First-principles data

PET-OMAD-S (machine-learned potential) gives the (110) surface of HfZrCN (P4/mmm) (6.9 Å film) a surface energy per unit area of 1.66 J/m2.